Computed values

| Crystal | Space group | System | Functional | Result | lab value |
|---|---|---|---|---|---|
| cubic BAs | - | - | r²SCAN | density 5.20 g cm⁻³; E_hull (compound itself excluded from the hull) 19 meV/atom; cohesive energy Ec 4.63 eV per atom | density = 5.22 g/cm³ |
| ThP | Fm-3m, #225 | - | PBE | density 8.70 g cm⁻³; E_hull (compound itself excluded from the hull) -287 meV/atom; cohesive energy Ec 6.46 eV per atom; density of states at the Fermi level 0.64 per eV per atom | density = 8.813 g/cm³ (X-ray), cohesive energy = 1270 kJ/mol, or 6.581 eV per atom (heats of formation) |
| K₂VO₆P | Pc, #7 | - | r²SCAN | density 2.77 g cm⁻³; E_hull (compound itself excluded from the hull) 33 meV/atom; cohesive energy Ec 5.16 eV per atom | - |
| ThTlSbO₆ | P312, #149 | - | r2SCAN+rVV10 | density 8.43 g cm⁻³; E_hull (compound itself excluded from the hull) 87 meV/atom; cohesive energy Ec 5.39 eV per atom | - |
| Ac₃SbS₃ | R3c, #161 | - | r2SCAN+rVV10 | density 7.43 g cm⁻³; E_hull (compound itself excluded from the hull) 45 meV/atom; cohesive energy Ec 5.57 eV per atom | - |
| PrScPt | I4/mmm | no spin | r²SCAN | density 8.64 g cm⁻³; density of states at the Fermi level 1.21 per eV per atom | - |
| ordered Ir₂In₁.₅Ga₀.₅B | Cm, #8 | - | r²SCAN | density 12.91 g cm⁻³; E_hull (compound itself excluded from the hull) 45 meV/atom; cohesive energy Ec 5.37 eV per atom; density of states at the Fermi level 0.27 per eV per atom | - |
| NiTiGe | Pnma, #62 | - | BEEF-vdW | density 7.02 g cm⁻³; density of states at the Fermi level 0.15 per eV per atom | density = 7.11 g/cm³ (NiTiSi type, 293 K, X-ray density, X-ray diffraction) |
| InF3 | R-3c | - | r2SCAN+rVV10 | density 5.11 g cm⁻³; E_hull (compound itself excluded from the hull) 9 meV/atom; cohesive energy Ec 4.16 eV per atom | density = 4.39 g/cm³ (hexagonal, 298 K), cohesive energy = 4.31 eV per atom (heats of formation) |
| SmRh6As4 | P-6m2 | - | r²SCAN | density 10.29 g cm⁻³; E_hull (compound itself excluded from the hull) 4 meV/atom; density of states at the Fermi level 0.50 per eV per atom | - |
| ZnCsSb | P6₃/mmc, #194 | - | r2SCAN+rVV10 | density 4.97 g cm⁻³; E_hull (compound itself excluded from the hull) -80 meV/atom; cohesive energy Ec 2.26 eV per atom | - |
| MnV | P4/nmm, #129 | - | PBE | density 7.37 g cm⁻³; E_hull (compound itself excluded from the hull) 164 meV/atom; cohesive energy Ec 4.76 eV per atom; density of states at the Fermi level 1.04 per eV per atom | - |
| WO₂Cl₂ | Cc, #9 | - | r2SCAN+rVV10 | density 4.62 g cm⁻³; E_hull (compound itself excluded from the hull) -18 meV/atom; cohesive energy Ec 5.16 eV per atom | WO2Cl2 (orthorhombic): density = 4.67 g/cm³ (298 K) |
| SnK₂TeO₆ | R3, #146 | - | r²SCAN | density 4.51 g cm⁻³; E_hull (compound itself excluded from the hull) -25 meV/atom; cohesive energy Ec 4.10 eV per atom | - |
| SnTh₃ | Pm-3n, #223 | - | PBE | density 10.76 g cm⁻³; E_hull (compound itself excluded from the hull) 204 meV/atom; cohesive energy Ec 5.64 eV per atom; density of states at the Fermi level 2.27 per eV per atom | - |
| Mg₂CaF₆ | P-31m, #162 | - | r²SCAN | density 3.02 g cm⁻³; E_hull (compound itself excluded from the hull) 24 meV/atom; cohesive energy Ec 5.14 eV per atom | - |
| AlGdSr₂O₅ | Fmmm, #69 | - | r²SCAN | density 5.97 g cm⁻³; E_hull (compound itself excluded from the hull) 27 meV/atom; cohesive energy Ec 6.13 eV per atom | - |
| FeSi₄P₄ | P1, #1 | - | r2SCAN+rVV10 | density 3.41 g cm⁻³; E_hull (compound itself excluded from the hull) -38 meV/atom; cohesive energy Ec 4.54 eV per atom | - |
| SmScB₂O₆ | R-3, #148 | - | r²SCAN | density 4.60 g cm⁻³; E_hull (compound itself excluded from the hull) 13 meV/atom | - |
| Ir₂USi₂ | P4/nmm, #129 | - | r²SCAN | density 13.45 g cm⁻³; cohesive energy Ec 6.77 eV per atom; density of states at the Fermi level 0.636 per eV per atom | - |
| Ga₂ZrLi | P4/mmm, #123 | - | r2SCAN+rVV10 | density 5.98 g cm⁻³; E_hull (compound itself excluded from the hull) 35 meV/atom; cohesive energy Ec 3.94 eV per atom; density of states at the Fermi level 0.26 per eV per atom | - |
| Rh₄BaLi | P-6m2, #187 | - | r²SCAN | density 8.68 g cm⁻³; E_hull (compound itself excluded from the hull) 84 meV/atom; cohesive energy Ec 4.31 eV per atom; density of states at the Fermi level 0.84 per eV per atom | - |
| Ni₅Sc | P6/mmm, #191 | - | r²SCAN | density 7.50 g cm⁻³; E_hull (compound itself excluded from the hull) 13 meV/atom; cohesive energy Ec 4.81 eV per atom; density of states at the Fermi level 0.71 per eV per atom | - |
| TiSr₂GeO₆ | Fm-3m, #225 | - | r²SCAN | density 5.69 g cm⁻³; E_hull (compound itself excluded from the hull) 9 meV/atom; cohesive energy Ec 5.90 eV per atom | - |